Calculated properties

RhSnS (P21/c), (001) surface
functional: r2SCAN+rVV10
work function: 4.82 eV

Magnéli phase V<sub>5</sub>O<sub>9</sub> (10-2)
functional: r²SCAN
work function: 4.97 eV

Hf<sub>4</sub>IrTl (001) (P4/mmm, #123)
functional: r2SCAN+rVV10
work function: 4.17 eV

Hf4AlSi (I422), (332) surface
functional: r2SCAN+rVV10
work function: 4.20 eV

Er3TlS (Pnma), (301) surface
functional: r²SCAN
work function: 3.31 eV

Mn<sub>2</sub>Ga<sub>5</sub> (310) (P4/mbm, #127)
functional: r²SCAN
work function: 4.36 eV

V<sub>2</sub>Mn<sub>3</sub>Ga (131) (Cmmm, #65)
functional: r²SCAN
work function: 4.57 eV

CaIn<sub>2</sub>Bi (111) (P4/mmm, #123)
functional: r2SCAN+rVV10
work function: 3.84 eV

LaCoNi4 (Cmmm), (201) surface
functional: r²SCAN
work function: 3.60 eV

MgZr<sub>3</sub>Zn<sub>4</sub> (101) (I4/mmm, #139)
functional: r²SCAN
work function: 3.87 eV

RbAu<sub>3</sub>Ga<sub>2</sub> (100) (Pnma, #62)
functional: r²SCAN
work function: 3.02 eV

CuAl2-type Ta2Ni (I4/mcm), (001) surface, no spin
functional: r²SCAN
work function: 4.33 eV